{"compound": "CuMg2AlS4", "space_group": "I-42m, no. 121", "method": "r2SCAN+D3(BJ)-ATM", "average high-frequency dielectric constant": 4.753, "n_avg (long-wavelength limit, mean over directions)": 2.180, "birefringence Δn (ne − no)": -0.069}
{"compound": "ordered In0.5Al0.5S", "space_group": "C2/c, no. 15", "method": "PET-OMat-S (machine-learned potential)", "lowest zone-center optical phonon frequency (negative if imaginary) [cm^-1]": 39.08}
{"compound": "V3Te", "space_group": "Pm-3n, no. 223", "method": "LDA", "incompressibility [GPa]": 207}
{"compound": "Mg2NiO3", "space_group": "Immm, no. 71", "system": "-1.5% [100] uniaxial strain, lateral dimensions fixed", "method": "HSE06", "computed electronic band gap [eV]": 5.27}